monoclinic Cr3Se4 in C2/m, monoclinic; GGA-PBEsol; mean distance from the Cr site to its first shell of neighbours 2.622 Å